- germanium diselenide in P-3m1: PBE+D3(BJ) volume 22.2 Å³/atom